compound, space group, system, functional, remark, density of states within about 0.4 eV of the Fermi level [states/eV per atom]
Ru3NiAl6, Amm2, "neutral Vac_Ru center (next to 9 Al, 1 Ni and 4 Ru), supercell of 30 atoms", LDA, -, 0.379
CaLa3Se4, Cmmm, -, HSE, -, 0.406
ZrCo6Si6, P6/mmm, -, GGA-PBEsol, "doubtful: the average over energy may be far from the value at the Fermi level itself, and can even change the other way", 0.642
Nb2CSe2, P-3m1, "neutral Nb_i center, supercell of 35 atoms", rVV10, -, 0.458